We ran DFT (r2SCAN) on RbCuGaF6 (space group P312, no. 149) and found that its reflectance R at λ = 589 nm is 3.259 %, its real part of the complex refractive index at 589 nm is 1.440, its Im(ñ) at 589 nm is 0.016, its real part of the complex refractive index at 193 nm is 1.441 and its Im(ñ) at 193 nm is 0.015.
We ran AM05 on Fe2TeSeS2 (space group Pm, no. 6) and found that its density of states within about 0.2 eV of the Fermi energy is 0.286 states/eV per atom.
When C7H7N5O2S (space group P-1, no. 2) (at 6 GPa) is calculated with rVV10, the calculated min. direct gap is 3.159 eV.
We ran SevenNet-l3i5 (machine-learned potential) on Co3Pt2PdNi6 (space group Pmm2, no. 25) and found that its min. optical phonon freq. at Γ (imag. as negative) is 70.42 cm-1.